First-principles data

Calculations on substitutional F on the O site in rutile TiO$_{2}$ (M$_{tot}$ = 0 μ_B at q = +1, M$_{tot}$ = 1 μ_B at q = 0) with HSE06 (remark: depends on the cell's size; the host also self-traps holes; such values missed their lab check) yield an emission width at 0 K (hole capture at charge 0) of 0.50 eV.
With HSE06, we obtain for an interstitial C atom neighboring Te on a lattice site in c-Si (M$_{tot}$ = 1 μ_B at q = +1, M$_{tot}$ = 0 μ_B at q = 0) (remark: such values missed their lab check) an emission width at 0 K (electron capture at charge +1) of 0.12 eV and an emission width at 0 K (hole capture at charge 0) of 0.12 eV.
With r2SCAN, we obtain for substitutional Bi on the Ga site in β-Ga$_{2}$O$_{3}$ (6-coordinate Ga site, mean Ga–O bond length 2.00 Å, spin-only moments 0 μB (charge +2) and 1 μB (charge +1)) (remark: such values missed their lab check) an emission width at 0 K (electron capture at charge +2) of 0.55 eV.
With HISS, we obtain for C on N's site next to a vacancy of N in beta-Si3N4 (space group P63/m) (on the N site with 3 Si neighbours at a mean 1.73 Å and the N site with 3 Si neighbours at a mean 1.74 Å, net spin 1 μB at charge -1 and 0 μB at charge -2, in a metastable form at charge -2) (remark: the pair isn't bound at some charges; such values missed their lab check) an emission width at 0 K (electron capture at charge -1) of 0.54 eV and an emission width at 0 K (hole capture at charge -2) of 0.58 eV.
With HISS, we obtain for C on Si's site next to a vacancy of Ge in zinc-blende SiGe (space group F-43m) (an ordered alloy, net spin 1 μB at charge -1 and 0 μB at charge -2) (remark: the same atoms are lower as another defect; such values missed their lab check) an emission width at 0 K (hole capture at charge -2) of 0.16 eV.
With DD-r²SCAN, we obtain for an Al monovacancy neighboring substitutional Zn on the Al site in wurtzite AlN (net magnetization 2 μB (q = -2), 1 μB (q = -3), metastable geometry for q = -3) (remark: the pair isn't bound at some charges; such values missed their lab check) an emission width at 0 K (electron capture at charge -2) of 0.59 eV and an emission width at 0 K (hole capture at charge -3) of 0.55 eV.
With HISS, we obtain for an interstitial H atom neighboring substitutional P on the N site in wurtzite GaN (space group P6$_{3}$mc, No. 186) (net magnetization 1 μB (q = 0), 0 μB (q = -1), metastable geometry for q = 0) (remark: one charge is never the lowest (negative U); such values missed their lab check) an emission width at 0 K (electron capture at charge 0) of 0.59 eV and an emission width at 0 K (hole capture at charge -1) of 0.39 eV.
Calculations on substitutional Mn on the B site in cubic BN (M$_{tot}$ = 4 μ_B at q = 0, M$_{tot}$ = 5 μ_B at q = -1) with HISS (remark: such values missed their lab check) yield an emission width at 0 K (electron capture at charge 0) of 0.64 eV.